DFT results

When the reaction As (adatom) + Si (top layer) → As (top layer) + Si (adatom) (incorporation of an adatom) on clean Si(001)-2×1 at an in-plane strain of −1.5% (2.29 nm² cell) is calculated with HSE06-D3(BJ)//r2SCAN+rVV10 (remark: not checked against measurements), the E_incorp (negative if energetically favourable) is -0.41 eV.